β-Zn₂P₂O₇, Eu_Zn by r²SCAN with HSE06 band edges → transition level above valence band (+1/0) 3.36 eV, transition level below conduction band (+1/0) 2.57 eV
monoclinic HfO₂ (P2₁/c, #14), S_O-N_O complex by HSE06 (remark: the host may rearrange around N_O–S_O(+3); a level of N_O–S_O may be missing) → metastable transition level above valence band (+4/+3) 1.24 eV, metastable transition level below conduction band (+4/+3) 4.45 eV, metastable transition level above valence band (+3/+2) 1.89 eV, metastable transition level below conduction band (+3/+2) 3.79 eV
MgNi4O5(O2)2 (P2/c), (010) surface, ending in 2 O over 2 O and Mg, from the bulk band edges by r2SCAN → ionization energy 5.8 eV
Cu₂Zn₀.₂₅Mn₀.₇₅SiSe₄ (Pmn2₁, #31), randomly substituted solid solution by r2SCAN → mean sizes of spin moments in atomic spheres (Mn) 4.26 μB
trigonal Ag₂HfCl₆ (silver hafnium chloride) (P-31m, #162) by r²SCAN+rVV10 → layer ionisation energy 7.05 eV, layer electron affinity 4.06 eV, layer thickness between outermost nuclei 2.91 Å, layer strain when freed 0.0 %, layer spacing in the crystal 5.89 Å, shortest contact between layers 3.60 Å
monoclinic La₂Ti₂O₇ (lanthanum titanium oxide) (P2₁, #4), Ti_La, Wyckoff position 2a (0.35, 0.54, 0.89) by r²SCAN with HSE06 band edges (remark: further charges may be stable) → emission width at 300 K (hole capture at charge 0) 0.66 eV
hexagonal La₃AgSiSe₇ (P6₃, #173), V_Si by HSE06 → transition level above valence band (+2/0) 0.86 eV, transition level below conduction band (+2/0) 1.50 eV, transition level above valence band (0/-2) 1.24 eV, transition level below conduction band (0/-2) 1.12 eV, transition level above valence band (-2/-4) 1.80 eV, transition level below conduction band (-2/-4) 0.56 eV
trigonal Zn₂TeSe (P3m1, #156), F_Se by HSE06 → transition level above valence band (+1/-1) 1.33 eV, transition level below conduction band (+1/-1) 0.17 eV